Calculated properties

We ran r2SCAN+rVV10 on monoclinic AgRhTe$_{4}$ (space group P2/m) and found that its bulk elastic modulus is 43 GPa.

We ran DFT (r2SCAN) on monoclinic Zr$_{2}$Nb$_{2}$C$_{3}$ (space group C2/m) and found that its bulk elastic modulus is 206 GPa.

When Ti4Ta2Nb5 (space group P-1) is calculated with DFT (r2SCAN), the bulk elastic modulus is 150 GPa.

We ran r2SCAN+U on tetragonal TiSn$_{2}$O$_{6}$ (space group P4$_{2}$/mnm) and found that its bulk elastic modulus is 217 GPa.